Simulation summary

At the r²SCAN+rVV10 level, C₇H₁₄Ag₂N₄S₂ in P-1 shows an elastic tensor component C44 of 8.2 GPa, an elastic tensor component C55 of 11.7 GPa, an elastic tensor component C66 of 7.4 GPa, an elastic tensor component C14 of -4.4 GPa, an elastic tensor component C15 of -10.2 GPa and an elastic tensor component C16 of 3.3 GPa.

At the r²SCAN + SOC level, Co5Rh2 in C2/c shows a magnetic anisotropy constant K of 0.16 MJ/m³, a MAE of 0.017 meV per magnetic atom, an anisotropy field B_a of 0.26 T, a magnetic hardness parameter √(K/(μ₀M_s²)) of 0.29, a theoretical (BH)_max of 271 kJ/m³ and a spin magnetisation of 1.58 T.

According to r2SCAN, CaAg2Al2 in I4/mmm has a wavelength of the dip in reflectivity of 410 nm and a R_min at the reflectivity dip of 48 %.

At the HSE06 level, Ba2NdNbO6 in C2/m (remark: 4f levels left out) shows a calculated direct gap E_g^dir of 4.59 eV.

According to r2SCAN, Rb2ZrH6 in Ama2 has a formation enthalpy of -0.38 eV atom⁻¹.

At the HSE06 level, Zn₂MoO₄(SeO₃) in P2₁ shows a calculated energy gap of 5.30 eV.

According to HSE06, BaAcCrO₄ in I4mm has a calculated direct gap E_g^dir of 3.88 eV and a calculated E_g^SOC of 3.90 eV.

According to r2SCAN, Ce4PuS10 in I4/m has a S 3p PDOS per atom integrated over occupied states of 4.4 and an occupied S 3p band centre relative to the VBM of -2.00 eV.

At the r2SCAN level, Cu₃TiTe₂S₂ in Cmm2 shows a σ_abs/V for a small spherical nanoparticle in water at λ = 400–700 nm of 9.3 μm²/μm³ and a σ_abs/V for a small spherical nanoparticle in water at λ = 700–1350 nm of 9.2 μm²/μm³.

According to r²SCAN+U, Zn₂FeAl₃O₈ in R-3m has an electron effective mass m* of 12.00 m0.

At the r²SCAN+rVV10 level, RbSm₂Ag₃Se₅ in Cmcm shows a V_zz(Rb) of 1.84 ×10²¹ V/m², an asymmetry parameter of the electric field gradient at Rb of 0.23, an abs(C_Q) for Rb of 5.95 MHz and a highest NQR transition frequency for Rb of 3.00 MHz.

According to r²SCAN+U, MgZnMnSiO₆ in Cmce has a Si–O nearest-neighbor distance of 1.63 angstrom, a Mn–O nearest-neighbor distance of 1.74 angstrom, a Zn–O nearest-neighbor distance of 1.92 angstrom and a Mg–O nearest-neighbor distance of 2.01 angstrom.

According to r²SCAN+rVV10, TeClF₃ in P4₁ has a mean Bader atomic volume of tellurium of 17.4 Å³, a mean Bader atomic volume of chlorine of 32.8 Å³ and a mean Bader atomic volume of fluorine of 16.1 Å³.

At the r2SCAN level, Mg₃Sc₂TaN₆ in C2/m shows a calculated E_g^SOC of 0.00 eV.

At the r²SCAN+U level, BiNiO(AsO4) in P-1 shows an As 4s PDOS per atom integrated over occupied states of 0.5, an occupied As 4s band centre relative to the VBM of -8.82 eV, an As 4p PDOS per atom integrated over occupied states of 1.2, an occupied As 4p band centre relative to the VBM of -5.09 eV, an O 2p PDOS per atom integrated over occupied states of 5.0 and an occupied O 2p band centre relative to the VBM of -2.84 eV.

At the r2SCAN level, BaPtSi in P2₁3 shows a Ba 5p PDOS per atom integrated over occupied states of 6.0, an occupied Ba 5p band center relative to the Fermi level of -13.57 eV, a Pt 5d PDOS per atom integrated over occupied states of 9.1, an occupied Pt 5d band center relative to the Fermi level of -3.60 eV, a Si 3p PDOS per atom integrated over occupied states of 3.3 and an occupied Si 3p band center relative to the Fermi level of -2.78 eV.